Simulation summary

A C atom (bonded to H, 2 C and Mg; one of 6 alike) of intact adsorbed MgCp2 on amorphous SiO2 with 4.1 OH per nm² (coverage 0.69 per nm²) was studied in r2SCAN on r2SCAN+rVV10 geometries (remark: one small patch, and a learned potential made the glass; the surface is metastable, as it has a lower form; partly dissociated, with a bond stretched by over 18%), where its initial-state Bader charge of C (no core hole) equals -0.26 e, its Bader charge on core-ionised C, counting the hole's positive charge equals -1.28 e, its Bader electron gain ΔN of the adsorbate in response to core ionization (overestimates the transferred charge) equals 0.04 and its initial-state ΔBE(C 1s) range across like atoms (max − min) equals 0.11 eV.